Computed values

compound  space group  method  remark  result
Mo<sub>2</sub>Sn<sub>2</sub>S<sub>5</sub>Se<sub>3</sub>  Cm, No. 8  HSE06+D3(BJ)  -  calculated largest eigenvalue gap in the neighborhood of the Fermi level 0.807 eV; calculated occupied-unoccupied gap 0.807 eV
Sn<sub>2</sub>CuAg<sub>8</sub>  C2/m, No. 12  SG4  doubtful: it includes the strain energy of another functional's geometry  E<sub>f</sub> -0.03 eV/atom